First-principles data

compound & symmetry & system & theory & remark & result \\
\hline
the reaction Ir(Me-amd)(CO)2* → Ir(Me-amd)(CO)* + CO* on Ir(111) precovered with 5.6 NH per nm² & - & 1.61 nm² cell, Me-amd: N,N'-dimethylacetamidinate & optB88-vdW//rev-vdW-DF2 & the same calculation in rev-vdW-DF2 missed its lab check on clean surfaces' barriers; the layer has a lower arrangement that the search missed; the saddle has no imaginary mode on a rigid slab; the layer rearranges into a higher form than its reference, and a lower one may exist; the search may have missed a lower arrangement of the layer & forward activation barrier from the adsorbed reactant 0.63 eV; E$_{TS}$ − E(gas-phase reactant) -1.81 eV; ΔE$_{TS}$ relative to the clean surface (gas-phase reference for both) 1.40 eV \\
wurtzite ZnO & P63mc & N on O's site next to Sn on Zn's site, charge +1, Cs symmetry & PBEsol at r2SCAN's lattice & - & interatomic distance d_N–Zn from the defect N, averaged over 3 adjacent Zn atoms 1.958 Å \\
amorphous SiO$_2$ with an OH coverage of 4.1 nm⁻² & - & etch step (*O)2Si(OH)2 + HF(g) + H2O(g) → (*O)SiF(OH)2 + *OH + H2O(g) (HF breaking the Si-O back bond, with H2O as the proton's relay), one Si at the site coordinated before the step to O at 1.60, 1.63, 1.64 and 1.64 Å, 1.45 nm² simulation cell & RPBE//r2SCAN+rVV10 & r2SCAN+rVV10 missed its lab check on barriers; a better way to the gas may need less; one patch of a glass that a learned potential made; one site of one small amorphous model; the surface is metastable, as it has a lower form & overall activation energy with desorption included, taken as the largest climb from any state to a later one 1.48 eV \\
tetragonal tantalum phosphide (TaP) & I4$_1$md, #109 & free-standing (001) slab, 1.14 nm thick,, asymmetric slab of 8 atomic layers, ordered F adlayer (9 atoms/nm²) on the Ta-terminated top surface, 300 K, transport along the lower-conductivity in-plane <100> direction & DFT (r2SCAN) & not checked against measurements & ballistic Landauer conductance per width 3.21 G₀/nm; ballistic conductance per unit cross-sectional area 0.218 ×10¹⁵ S/m²; (G$_{bal}$/A)/(G$_{bal}$/A)_bulk 4.27; ratio of electrical conductivity to that of the bulk for a common constant relaxation time 2.66 \\
CoSi2 & Fm-3m & Sb migration by the vacancy mechanism, on Si's site, paired with a vacancy of Si & DFT (r2SCAN) & - & Bader charge on Sb in the most stable configuration 0.30 e; magnetic moment of Sb in the lowest-energy state 0 μ_B; defect-induced volume change upon relaxation, lowest-energy state 5.4 Å^3; shortest Sb-Co distance in the lowest-energy state 2.38 Å; shortest Sb-Si distance in the lowest-energy state 2.75 Å \\
reaction TiCpCl3* → Ti(cyclo[CCHCHCHCH])Cl3* + H* on Si-terminated C54-TiSi2(111) precovered with 13.9 H per nm² & - & periodic surface cell of 1.36 square nanometres & rev-vdW-DF2 & this method missed its lab check on clean surfaces' barriers; the surface itself rearranges; the layer rearranges into a higher form than its reference, and a lower one may exist; may include a further rebuilding of the surface; no saddle was found on the path & ΔE$_{max}$ of the proposed path vs. adsorbed reactant 1.39 eV; apparent barrier along the proposed path, referenced to the gas-phase reactant 0.81 eV; E$_{max}$(covered) − E$_{max}$(clean) along the proposed path, each referenced to the gas 0.45 eV \\
zero-bias MIM junction of FE ZrO$_2$(001) (Pca2_1) with W(110) on both sides & - & 8 cation planes thick, bcc W strained to fit the film, abrupt single-domain model, polarization counted from cubic fluorite, with 1/2 N added for each outermost cation at its top interface, polarized toward the top interface & RPBE on r2SCAN+rVV10 geometries & not checked against measurements & change in the top electron barrier on going from the stoichiometric to the off-stoichiometric interface -0.43 eV \\
TiN(001)/monoclinic ZrO$_2$(010)/TiN(001) capacitor with excess oxygen (5.5 atoms/nm²) & - & interstitial Cl (2.3 Å into the monoclinic ZrO2(010) from the electrode's outer plane; nearest its centre are Cl at 0.0 Å, O at 2.4 Å and Ti at 2.5 Å) in a stack & PBEsol on r2SCAN geometries & atoms' shifts narrowly missed their lab check; one small model of the interface & defect-induced initial-state O 1s core-level shift for one atom 2.4 Å from the defect center -0.03 eV; defect-induced initial-state Ti 2p core-level shift for one atom 2.5 Å from the defect center 0.11 eV; defect-induced initial-state Zr 3d core-level shift for one atom 2.6 Å from the defect center 0.11 eV; defect-induced initial-state O 1s core-level shift for one atom 2.6 Å from the defect center -0.21 eV; defect-induced initial-state Zr 3d core-level shift for one atom 2.7 Å from the defect center -0.08 eV; defect-induced initial-state O 1s core-level shift for one atom 2.8 Å from the defect center -0.05 eV \\
diffusion of the interstitial Cu along the (0001) twin boundary in WC-type TaN & - & - & DFT-PBEsol & not checked against measurements; a path might leave an antisite behind & lowest activation energy for migration along the boundary minus that in the bulk -0.09 eV; migration barrier in the easiest direction minus the bulk's, plus the segregation energy -0.14 eV \\
wurtzite GaN & P63mc & Cd on Ga's site next to Mg on Ga's site, net spin 1 μB at charge -1 and 0 μB at charge -2 & DFT (r2SCAN) & the pair isn't bound at some charges; such energies were too low in their lab check & vertical luminescence energy for conduction-band electron capture, initial defect charge -1 1.25 eV; vertical defect-to-conduction-band transition energy, initial charge -2 1.87 eV; E$_{em}$^vert (h⁺ capture, initial q = -2) 0.49 eV; vertical valence-band-to-defect transition energy, initial charge -1 1.11 eV \\
otherwise uncovered Si$_{0.5}$Ge$_{0.5}$(001)-2×1, commensurate with the silicon lattice at −2.0% strain & - & reaction PH* → P* + H* (decomposition of an adsorbed fragment; the group's H moves to a surface Si atom that is two bonds from its site) bridging the two atoms of one dimer (Si and Si), 2.36 nm² simulation cell & rev-vdW-DF2//r2SCAN+rVV10 & r2SCAN+rVV10 missed its lab check on barriers; one random arrangement of the alloy & activation energy barrier (E$_a$) 0.78 eV; energy barrier of the reverse step 0.69 eV \\
the aqueous half-reaction [Ir(NH3)2(H2O)4]⁴⁺ + e⁻ ⇌ [Ir(NH3)2(H2O)4]³⁺ & - & - & PBE0-D3(BJ)/SMD//B3LYP-D4 with 12 explicit outer waters & the method's mean absolute error on like measurements is 0.19 V; a species often fell apart among outer waters & standard reduction potential vs. SHE 1.89 V \\
clean (110) surface of copper & - & C atom (in C3H9Si; bonded to 3 H and Si; one of 3 alike) of the adsorbed product of the step SiMe3(NMe2) → SiMe3* + NMe2*, 0.93 nm⁻² coverage & r2SCAN ΔSCF on r2SCAN+rVV10 geometries & not checked against measurements; the product may have lower forms & core-level C 1s binding-energy shift (relative to C bonded to 3 H and Si in gaseous SiMe3(NMe2), after adding the adsorbate-free surface's work function) -1.45 eV; C 1s BE shift (initial-state only, adsorbate-free surface WF added, vs. C bound to 3 H and Si in TMSDMA gas) 0.72 eV; ΔBE_final(C 1s) (screening term, vs C bonded to 3 H and Si in gas-phase Me3SiNMe2, adsorbate-free surface WF added) -2.17 eV \\
amorphous Ga2O3 & - & O atom (bonded to 3 Ga; 3.82 Å from the defect) at an O vacancy (charge 0; the missing O was bonded to 3 Ga; nearest metals Ga at 1.6 Å, Ga at 1.6 Å, Ga at 2.7 Å, Ga at 3.1 Å and Ga at 3.6 Å) & LAK on r2SCAN geometries & such values missed their lab check; a learned potential made the glass & ¹⁷O quadrupolar coupling constant C_Q 5.95 MHz \\
reaction TiBr4(g) + 2 (CH3)3CNH2(g) → TiN(s) + CH3C(CH2)CH3(g) + CH3C(CH3)NH(g) + 4 HBr(g) + CH3(g) & - & - & optB88-vdW//rev-vdW-DF2 & this method missed its lab check, putting depositions too far uphill & electronic energy of reaction 5.63 eV; reaction free energy at 200 °C with each gas at 1 bar 2.10 eV; reaction free energy at 300 °C with each gas at 1 bar 1.52 eV; reaction free energy at 400 °C with each gas at 1 bar 0.94 eV \\
the reaction CN* → C* + N* on Pt(111) & - & - & rev-vdW-DF2 & the saddle has no imaginary mode on a rigid slab; a much lower path may exist & length of the breaking C-N bond in the transition state 1.68 Å; q$_{ads}$(TS), net Bader charge -0.79 e; ΔZPE‡ (forward) -0.03 eV \\
3C-SiC & F-43m & S on Si's site next to a vacancy of Si, in the lowest form on its migration path & DFT (r2SCAN) & not checked against measurements & relaxation volume in charge state 0 -1.9 Å^3 \\
HfSiO4 & I41/amd & Si on Hf's site next to a vacancy of O, charge +2, atom: Si with 6 O at 1.82 to 1.89 Å and 1 Si at 2.66 Å, part of the defect & r2SCAN ΔSCF & such values missed their lab check; the frozen core may make Si's shifts 10 to 20% too large & Si 2p XPS chemical shift relative to the defect-free host 2.76 eV; initial-state component of the silicon 2p XPS chemical shift, referenced to the defect-free host 3.04 eV; ΔE$_B$(Si 2p) due to final-state effects (vs. the pristine host) -0.28 eV \\
cubic Rh & Fm-3m, #225 & Cl atom adsorption on the (111) surface, Cl adsorbed in a threefold fcc hollow at the close-packed B step (triangular microfacet), coordinated to 2 edge and 1 terrace Rh, one adsorbate every 8.0 Å along the step, unreconstructed stepped (332) with 12.3 Å wide terraces & r2SCAN+rVV10 on rescaled PBEsol geometries & not checked against measurements; run without spin, though the metal is nearly magnetic & relative energy ΔE with respect to the most favorable terrace site -0.16 eV \\
amorphous In-Zn oxide (In:Zn = 2:1) & - & O atom (neighbours In at 2.00 Å (which has 4 O), In at 2.08 Å (5 O), In at 2.11 Å (5 O)), defect-free, quenched sample 7, 1 eV broadening, energy scale calibrated to ZnO's measured peak & r2SCAN with a full core hole & not checked against measurements; a learned potential made the glass & O K-edge peak absorption cross section (single peak) 1.09 Mb \\
m-HfO$_2$(-111) carrying 2.3 terminal OH/nm², 2.3 bridging OH/nm² and 2.3 H$_2$O/nm² & - & reaction O-H* + Zr(NMe2)4 → O-Zr(NMe2)3* + HNMe2 (first ligand exchange), 1.31 nm² simulation cell & r2SCAN+rVV10 & this method missed its lab check on barriers; a barrierless path may exist; other bonds change too & transition-state energy relative to the adsorbed state 0.01 eV; saddle-point energy relative to the separated reactants -1.64 eV; E$_a$,rev (from adsorbed products) 0.23 eV \\
amorphous indium gallium zinc oxide with an atomic ratio of In:Ga:Zn = 1:3:6 & - & O atom (bonded to 1 In and 3 Zn; 2.94 Å from the defect) at interstitial H (charge -1; as H on metal; nearest metals In at 1.8 Å, Zn at 1.9 Å, Zn at 2.5 Å, Zn at 3.0 Å and Zn at 3.0 Å) & HSE06 on r2SCAN geometries & such values missed their lab check; a learned potential made the glass; usually not the lowest form at this charge & ¹⁷O quadrupolar coupling constant C_Q 1.97 MHz \\
a-Ga-Zn-O (cation ratio Ga:Zn = 2:1) & - & H atom (neighbours Ga at 1.72 Å (which has 3 O), Ga at 1.74 Å (4 O); nearest O at 2.69 and 2.82 Å) at an O vacancy holding one H (charge 0; as H on metal; the missing O was bonded to 2 Ga and 1 Zn; nearest metals Ga at 1.8 Å, Ga at 1.9 Å, Zn at 3.3 Å, Ga at 3.3 Å and Ga at 3.3 Å) & HSE06 on r2SCAN geometries & not checked against measurements; a learned potential made the glass; the structure isn't a minimum in HSE06; it may ionize in a larger cell; this form is never the stable one in HSE06 & isotropic hyperfine constant A$_{iso}$ of ¹H 7.3 MHz; ¹H hyperfine coupling tensor principal component (smallest in magnitude) 5.1 MHz; principal ¹H hyperfine coupling constant of intermediate magnitude 5.3 MHz; principal value of A(¹H) with the largest magnitude 11.3 MHz \\
the reaction Ni(CO)2* → Ni(CO)* + CO* on Si-terminated NiSi2(111) precovered with 15.6 Ni per nm² & - & 1.15 nm² cell & optB88-vdW//rev-vdW-DF2 & the same calculation in rev-vdW-DF2 missed its lab check on clean surfaces' barriers & forward activation barrier from the adsorbed reactant 0.63 eV; reverse activation barrier from the separately adsorbed products 0.46 eV; ΔE$_{TS}$ relative to the clean surface (gas-phase reference for both) -0.65 eV \\
amorphous Ga-Zn oxide (Ga:Zn = 1:5) & - & H atom (neighbours Ga at 1.67 Å (which has 3 O), Zn at 1.93 Å (3 O), Zn at 2.12 Å (3 O); nearest O at 2.81 and 2.82 Å) at an O vacancy holding one H (charge +1; as H on metal; the missing O was bonded to 1 Ga and 2 Zn; nearest metals Ga at 1.7 Å, Zn at 1.9 Å, Zn at 2.1 Å, Ga at 3.2 Å and Zn at 3.2 Å) & LAK on r2SCAN geometries & such values missed their lab check, which had only other elements; a learned potential made the glass & ²H QCC (C_Q) 0.062 MHz; asymmetry parameter η of the electric field gradient tensor 0.39 \\
h-BN & P63/mmc & C on N's site next to O on N's site, at the measured lattice, charge +1, spin 1/2, about Cs symmetry, nucleus: N with 3 B at 1.42 to 1.46 Å, 2.52 Å from the atom with the most spin & DD-PBE0 on HSE06 geometries & - & isotropic hyperfine parameter A$_{iso}$ of ¹⁴N 0.89 MHz; ¹⁴N anisotropic hyperfine constant b (A∥ = a + 2b) 1.47 MHz; ¹⁴N nuclear quadrupole coupling constant -0.54 MHz; net spin within the atom's Voronoi cell 0.027 electrons \\
monoclinic indium gallium zinc oxide (InGaZnO$_4$) & P2/m, #10 & N$_{\mathrm{O}}$-Si$_{\mathrm{Ga}}$ complex, cation-ordered model, O sublattice site surrounded by 2 Ga + 2 Zn at 2.03 Å on average, spin moment 0 μB at charge +2 and 1 μB at charge +1, higher-energy local minimum at charge +2 & HISS & a lower electronic state was found; one vibration describes it poorly; from an extrapolated curve; such values missed their lab check & Huang–Rhys factor in charge state +1, starting from the geometry of charge state +2 150 \\
a Ga vacancy near the interface of HfO2 on GaN(0001) & - & 6.1 Å into the GaN from interface 1, the Ga face, (0001), of GaN against HfO2, at a site bonded to 4 N & DFT (r2SCAN) & one site in one model; the defect moves or rebonds away from this site; the same calculation in HSE06 missed its lab check & effective correlation energy U (negative for negative-U behavior), charge state +3 0.73 eV \\
cubic Mo & Im-3m, #229 & interstitial H paired with Si substituting for Mo, supercell of 108 sites, pair distance 1.83 Å, 2 shared host neighbours, H with 3 neighbouring Mo & RPBE on rescaled r2SCAN geometries & not checked against measurements & pair binding energy (positive when binding is favorable) -0.161 eV \\
β-Si$_3$N$_4$ & - & C$_{\mathrm{N}}$-Si$_{\mathrm{N}}$ complex, lowest formation energy configuration for each q & hybrid DFT (HSE06) & not checked against measurements & relaxation volume in charge state 0 18.4 Å^3; strain derivative of the formation energy in charge state 0 under tensile biaxial strain in the (001) plane -744 meV/%; ∂E$_{form}$/∂ε for [100] uniaxial loading with free lateral relaxation, tensile strain positive, charge 0 -214 meV/% \\
second TS in the Si-O bond-breaking reaction of the SiO$_2$ model cluster Si(OSiH$_3$)(OH)$_2$-OSiH$_3$ with OH⁻(aq) & - & no further explicit waters, etchant at 1 mol/L, associative path; at this point: Si-O breaks & B3LYP-D4/C-PCM & - & Si(central)–O(leaving) bond length 2.323 Å; magnitude of the unstable-mode frequency 184 cm⁻¹ \\
threefold-coordinated Si atom bonded to two Si and one O, close to the HfSiO$_4$/Si(001) interface & - & 0.7 Å into the Si from interface 1, the upper (001) face of Si against HfSiO4, total charge +1, reaction: Si-H + H on an anion → bare Si + H2 & hybrid DFT (HSE06) & one path at one site in one model; the reactants have a lower arrangement; this method missed its lab check & ΔE$_{IS}$ relative to a lone neutral dangling bond, H$_2$ gas and a hole at E$_v$ of Si -0.84 eV \\